Computed values

We ran r2SCAN+rVV10 on PtSe2 [R-3m, No. 166] and found that its Bader volume averaged over Pt sites is 17.8 Å³ and its Bader volume averaged over Se sites is 24.1 Å³.
We ran r2SCAN+U+rVV10 on CsSrFe2Br8 [P-1] and found that its average QTAIM charge of Cs is 0.88 e, its average QTAIM charge of Sr is 1.61 e, its average QTAIM charge of Fe is 1.32 e and its average QTAIM charge of Br is -0.64 e.
When NiRhIn2 [P4/mmm, No. 123] is calculated with r2SCAN, the worst-axis resistivity scaling figure of merit ρ_0 × λ is 12.6 ×10⁻¹⁶ Ω m².
When HfTiFe2 [Fm-3m, No. 225] is calculated with r2SCAN, the formation energy per atom is -0.14 eV per atom.
When Ca2CuAu3 [Fmmm, No. 69] is calculated with r2SCAN, the DOS at the Fermi level (SOC included) is 0.33 per eV per atom.
When BaMg6In6 [Immm, No. 71] is calculated with r2SCAN, the shear modulus is 26.3 GPa, the Young modulus is 65.1 GPa, the ν is 0.24, the ρ is 4.95 g/cm³, the bulk modulus B is 41.0 GPa and the universal anisotropy index A^U is 0.22.
We ran r2SCAN on Pm2(CN2)S2 [C2/m, No. 12] and found that its S 3p orbital occupancy per atom is 4.8 and its normalized first moment of the occupied S 3p projected density of states about the VBM is -1.16 eV.
We ran r2SCAN on Y2AlF9 [P-3m1, No. 164] and found that its principal component of the electric field gradient at the yttrium site is -1.36 ×10²¹ V/m², its quadrupole asymmetry parameter for yttrium is 0.00, its principal component of the electric field gradient at the aluminum site is 0.13 ×10²¹ V/m², its quadrupole asymmetry parameter for aluminum is 0.00, its magnitude of C_Q(Al) is 0.461 MHz and its highest Al NQR frequency is 0.138 MHz.
We ran r2SCAN+rVV10 on Ag3(AsF6)F2 [C222, No. 21] and found that its effective mass of holes in the a direction is 3.6 m_0 and its effective mass of holes in the c direction is 8.8 m_0.
We ran HSE06 on K2Ag2PuSe4 [C2/m, No. 12] and found that its calculated minimum direct energy gap is 0.90 eV.
We ran r2SCAN on ScPdZnAl [F-43m] and found that its ε′(633 nm) is -8.3 and its imaginary permittivity ε″ at 633 nm is 13.
When 119Sn Mössbauer spectroscopy of BaSn2O3 [C2, No. 5] is calculated with r2SCAN, the ⟨δ⟩ relative to CaSnO3 or SnO2 is 2.28 mm/s.